Simulation summary

Compound & Case & Theory & Remark & Charge from Hirshfeld population analysis on the O atom with no H attached [e] & Lowest integrated Hirshfeld spin density on a single CH3 group & max. Hirshfeld spin population per CH3 group & Lowest Hirshfeld spin population on one C atom that bears no H & Highest Hirshfeld spin population on one C atom that bears no H & Hirshfeld spin population on the OH group \\
\hline
gaseous Hthd⁻ & doublet, anion of: 2,2,6,6-tetramethyl-3,5-heptanedione (enol) & ωB97X-D3(BJ) & more diffuse functions might bind the anion more; the ion is at best metastable & -0.36 & 0.00 & 0.03 & 0.02 & 0.35 & 0.11 \\